First-principles data

S-doped Σ7 (321)[-111] symmetric tilt grain boundary of bcc Mo, interstitial, 1.08 solute atoms per nm² by PBEsol + Landauer transport (remark: the same calculation in r2SCAN missed its lab check on pure metals' clean boundaries; may not be converged) -> specific resistance added to the clean boundary's 0.033 fΩ m², specific resistance 0.771 fΩ m², mean electron reflection probability 48.7 %, Landauer conductance per area 0.6321 ×10¹⁵ S/m²
Mg at the symmetric tilt GB in hcp Ru with boundary plane (10-12) and tilt axis [1-210], substituting for Ru, 1.46 solute atoms per nm² by PBEsol + Landauer transport (remark: the same calculation in r2SCAN missed its lab check on pure metals' clean boundaries; may not be converged) -> specific resistance added to the clean boundary's 0.047 fΩ m², specific resistance 0.591 fΩ m², mean electron reflection probability 50.6 %, Landauer conductance per area 0.8565 ×10¹⁵ S/m²